Computed values

CuPtTmSi2 in P4/nmm, no. 129 by r2SCAN → density 9.94 g/cm^3, decomposition energy (negative if stable) 7 meV/atom, N(EF) 0.31 per eV per atom
Mg3BN3 in P63/mmc by HSE06 → calculated E_gap 2.59 eV
TlBO3 in R-3c, no. 167, (10-14)-oriented surface by HSE06, as a correction to r2SCAN → HSE06 electron affinity 5.66 eV, ionization energy I from DFT-HSE06 7.96 eV
double perovskite MoNiBa2O6, (100)-oriented surface by HSE06, as a correction to r2SCAN+U+rVV10 (remark: from the mean of two faces 2.7 eV apart; about 1.8 eV less on a face of like energy) → ionization energy I from DFT-HSE06 6.20 eV, HSE06 electron affinity 2.56 eV
Cd4BeTe5 in I-4, (210) surface by r2SCAN+rVV10 → valence band maximum below the vacuum level 5.52 eV
Sc2AsS in R-3m by PBEsol → modulus of rigidity 65 GPa, Young modulus 159 GPa
Mn2SiS4 in Pnma, no. 62 by PBEsol → K0 56 GPa
Ir2VTi in Cmcm, no. 63, (201)-oriented surface by r2SCAN → vacuum work function 3.92 eV
Nb5ZrC6 in C2/m, no. 12, C_i by r2SCAN → change in the cell's net magnetic moment due to a single carbon interstitial 0.00 Bohr magnetons
Ga2InAg3Se6 in I-4, no. 82 by r2SCAN+rVV10 → V/N 25.5 Å^3/atom
Cu18MnSr17P18 in P3m1, no. 156 by r2SCAN (remark: the magnetic order is undecided) → net magnetic moment μ 0.00 μ_B/atom
V3LaO9 in P21/m, no. 11 by the study of doping limits (r2SCAN, against HSE06's band edges) → n-type Fermi-level pinning position below the conduction band edge 0.38 eV
Zr3TeCl7 in P-3m1, no. 164 by r2SCAN+rVV10 → enthalpy of formation -1.97 eV/atom
TaSr2N3 in C2/c, no. 15, V_N× by r2SCAN → change in total cell magnetization due to one vacancy 1 Bohr magnetons
NbBi3Y12O28 in C2/m, no. 12 by r2SCANh → net magnetic moment μ 0.00 μ_B/atom
Pd13B2 in P-1, no. 2, (10-2)-oriented surface by r2SCAN → surface energy per unit area 1.73 J m-2
NbZr2C3 in Pnma, no. 62, V_C×, under carbon-rich conditions by r2SCAN → formation energy E_f 0.36 eV
AlTc2Zr3 in P4/mmm, no. 123 by r2SCAN (remark: 40% if the elements aren't told apart) → proportion of the equilibrium particle surface occupied by the dominant facet type 22 %
Pb3Na2S4 in C2/m, no. 12 by optB86b-vdW → density 5.34 g/cm^3, decomposition energy (negative if stable) 45 meV/atom
CuLaSe2 in P3m1, no. 156 by r2SCAN → enthalpy of formation -1.45 eV/atom
NbAgK2S4 in Fddd, no. 70 by HSE06 → calculated E_gap 3.06 eV
Ag2SiSe3 in Cmc21, no. 36 by HSE06 → calculated E_gap 1.49 eV
Mo4W5 in I4/mmm, no. 139 by r2SCAN → rms Fermi velocity 8.59 10⁵ m/s, a-axis plasma energy ħω_p 7.18 eV, b-axis plasma frequency 7.18 eV, ωp,c 7.59 eV
Ir2NaO6 in P-31m, no. 162, (0001)-oriented surface by r2SCAN → vacuum work function 4.97 eV
BeHgSe2 in P-4m2, no. 115 by r2SCAN+rVV10 → enthalpy of formation -0.52 eV/atom
MnMo2S4 in C2/m by HSE06 → calculated minimum direct band gap 1.03 eV, calculated band gap with SOC 1.02 eV
ZnYCsTe3 in Cmcm, no. 63 by r2SCAN+rVV10 → modulus of rigidity 15 GPa, Young modulus 36 GPa
Sc2Si2O7 (scandium disilicate) in P21/c, no. 14 by r2SCAN (remark: with most of the surface rearranged) → elongation of the Wulff shape 1.16, flatness of the equilibrium crystal habit 1.165, proportion of the equilibrium particle surface occupied by the dominant facet type 29 %, average surface energy of the equilibrium crystal shape 1.17 J m-2, formation energy at a particle size of 5 nm -3.264 eV/atom, ECS sphericity 0.91
NbHf4N5 in I4/m, no. 87 by PBEsol → V/N 11.2 Å^3/atom
Ru7B3 in P63mc by LDA → K0 342 GPa
Al2Se3 (aluminum selenide) in Cc, no. 9 by HSE06 → calculated E_gap 2.94 eV [observed: band gap 3.1 eV (α, monoclinic)]
Zn2GeS4 in I-42m, no. 121 by DD-RSH-CAM with spin-orbit coupling → calculated minimum direct energy gap less the fundamental gap with the dielectric-dependent range-separated hybrid DD-RSH-CAM 0.00 eV